formula	symmetry	system	theory	remark	result
Pb4SnS4Se	R-3m, no. 166	-	r²SCAN	-	formation energy from the elements -0.6 eV per atom
CaRh2GaGe	I4mm, no. 107	-	PET-OMat-S (machine-learned potential)	-	K_0 94 GPa
InAlMo2O8	P-3m1, no. 164	-0.5% biaxial strain in the (0001) plane	r²SCAN	-	lattice parameter along the a axis 5.546 angstrom; unit cell dimension c 7.252 angstrom; calculated density 3.969 g/cc; ⟨d_NN⟩ 1.864 angstrom; shortest bond length from O to its first coordination sphere 1.724 angstrom; distance from O to its farthest first-shell neighbor 1.883 angstrom
Cs2ZnSnCl6	Fm-3m, no. 225	-	PBEsol	-	c44 11.74 GPa; ν_VRH 0.316; isotropic aggregate V_P 3.683 km/s; transverse wave speed c_T in a polycrystalline solid 1.909 km/s; Debye temperature from elastic constants 208.6 K
AuAg4	I4/m	at 10 GPa	r2SCAN+SOC	-	volume per atom 16 Å³ per atom
Sr4CaTe5	I4/mmm	-	PET-OMat-S (machine-learned potential)	-	polycrystalline shear modulus in the Voigt-Reuss-Hill approximation 20.47 GPa; E_VRH 50.73 GPa; c11 57.98 GPa; c12 27.75 GPa; c13 11.31 GPa; c33 75.15 GPa
CsLiS	P4/nmm, no. 129	-	TASK	-	electron effective mass m* 0.62 m_0
La2InGe	P4/mmm, no. 123	-	r²SCAN	-	calculated density 6.816 g/cc; ⟨d_NN⟩ 3.232 angstrom; lattice parameter along the a axis 3.990 angstrom; unit cell dimension c 7.121 angstrom; mean Ge-site bond distance (CN = 8) 3.224 angstrom
Pt2Ge2TeS	P21	at 10 GPa	PBE0-1/3+SOC	-	calculated minimum direct energy gap 2.243 eV
Pt2AuZn3	P4/mmm, no. 123	-	PBEsol	-	K_0 175 GPa
K6O2Te	P-31m, no. 162	on the lattice of K6O2Se	HSE06	-	calculated minimum direct energy gap 2.085 eV
ScNbV2P2	I4mm, no. 107	-	PET-OMAD-S (machine-learned potential)	-	lowest optical phonon frequency at Γ (imaginary shown as negative) 154.8 1/cm
AgCuZnGeTe4	I-4	+1.5% biaxial strain in the (001) plane	PBEsol	without LO-TO splitting	highest phonon wavenumber at q = 0 (without LO–TO splitting) 211 1/cm
La4SiSeS2	P2/m, no. 10	-	MS-PBEl	-	density of states within about 0.2 eV of the Fermi energy 0.401 states/eV per atom
Tl2Ga2AlN5	R3m	-	HSE06	-	formation energy from the elements 0.0 eV per atom
ThSe2Cl2	C2/m, no. 12	-	rVV10	-	K_0 23 GPa